First-principles data

crystal  system  method  remark  result
cyclo[CH(SiH)CHCHCHCH](ads) → Cp(ads) + SiH(ads) on the Si-terminated (111) surface of C54-TiSi<sub>2</sub>  -  r2SCAN+rVV10//rev-vdW-DF2  not checked against measurements; the surface itself rearranges  reaction energy relative to isolated adsorbed species, without coadsorbate interactions -0.06 eV
β-Si<sub>3</sub>N<sub>4</sub>(0001) surface terminated with 6.0 OH nm⁻² and 6.0 NH nm⁻²  reaction [C4H12NSi]* + Ru(tmm)(CO)3 → [C4H12NSi]Ru(tmm)(CO)2* + CO (Ru(tmm)(CO)3 = tricarbonyl(trimethylenemethane)ruthenium) at a full inhibitor layer of bis(dimethylamino)dimethylsilane (bound by SiMe2(NMe2)2 + H* → SiC4H12N* + C2H7N; 2.0 per nm²), less one molecule per cell,, slab cell with a surface area of 1.50 nm²  rev-vdW-DF2//r2SCAN+rVV10  not checked against measurements; the slab has a lower form  adsorbed-product state energy with respect to the isolated reactants 1.07 eV; reaction energy from the separated reactants to the separated products 1.08 eV
pristine Ru(0001)  reaction MoO2Cl2 → MoOCl* + O* + Cl* (in which further bonds part too), slab cell with a surface area of 1.01 nm²  rev-vdW-DF2//r2SCAN+rVV10  not checked against measurements; other bonds change too  adsorbed-product state energy with respect to the isolated reactants -3.12 eV
H<sub>2</sub>_ads → 2 H_ads on Ir(111) (CO precoverage = 5.8 nm⁻²)  lateral cell area: 1.03 nm²  RPBE//rev-vdW-DF2  not checked against measurements  reaction energy relative to isolated adsorbed species, without coadsorbate interactions -0.54 eV
reaction Ru(dmbd)(CO)2* → Ru(CO)2* + dmbd* on Al-terminated RuAl(100)  dmbd: 2,3-dimethylbutadiene  r2SCAN+rVV10//rev-vdW-DF2  this method puts whole depositions too far uphill  reaction energy relative to isolated adsorbed species, without coadsorbate interactions -0.44 eV
a-SiO<sub>2</sub> with 4.1 OH/nm²  reaction O-SiH(NMe2)2* → O-SiH(NMeCH2)* + HNMe2 (hydrogen transfer between ligands; following O-H* + SiH(NMe2)3 → O-SiH(NMe2)2* + HNMe2; the grafted Si is bonded to one O of the surface), lateral cell area of 1.45 nm²  ωB97M-V//r2SCAN+rVV10 with a CCSD(T) cluster correction  not checked against measurements; one patch of a glass that a learned potential made; other bonds change too  reaction energy including product desorption 2.97 eV; ΔE<sub>rxn</sub> (adsorbed products, before desorption) 1.52 eV; energy required to desorb the gaseous product 1.44 eV
reaction MoHCp(CO)* → MoH(Cp)* + CO* on Mo(110)  -  RPBE//rev-vdW-DF2  this method puts whole depositions too far uphill  reaction energy relative to isolated adsorbed species, without coadsorbate interactions 1.02 eV
amorphous sp²-BN  reaction B-N + H2 → B-H + H-N of one molecule with one B-N bond, single typical site: bond length 1.44 Å, B under attack with 3 N neighbors, departing N with 3 B neighbors and angles to the bond of 110° and 119°  PBE0-D3(BJ) on r2SCAN+rVV10 geometries  the same calculation in r2SCAN+rVV10 missed its lab check on reaction energies; the glass is a bond-switching model  reaction energy ΔE referenced to the isolated molecule and the bare glass, negative if favorable 0.31 eV
the reaction cyclo[C(CHCH2)CHCHCHCH]* → cyclo[C(CHCH)CHCHCHCH]* + H* on Co(0001)  -  RPBE//rev-vdW-DF2  not checked against measurements  reaction energy relative to isolated adsorbed species, without coadsorbate interactions 0.06 eV
SiF<sub>3</sub>_ads → SiF<sub>2</sub>_ads + F_ads on silicon-terminated Mo<sub>5</sub>Si<sub>3</sub>(110)  -  rev-vdW-DF2  not checked against measurements  reaction energy relative to isolated adsorbed species, without coadsorbate interactions 0.21 eV
the reaction Al(CH3CH(CH2)CH3)3I* → Al(CH3CH(CH2)CH3)2I* + CH3CH(CH2)CH3* on Al-terminated γ-TiAl(110)  -  r2SCAN+rVV10//rev-vdW-DF2  this method puts whole depositions too far uphill; the slab's lower magnetic state isn't used  reaction energy relative to isolated adsorbed species, without coadsorbate interactions -0.34 eV
reaction Cu(hfac)(cod)* + H* → Cu(cod)* + Hhfac* on Cu(111)  Hhfac: hexafluoroacetylacetone (enol), cod: 1,5-cyclooctadiene, hfac: hexafluoroacetylacetonate  optB88-vdW//rev-vdW-DF2  this method puts whole depositions too far uphill  reaction energy relative to isolated adsorbed species, without coadsorbate interactions 0.10 eV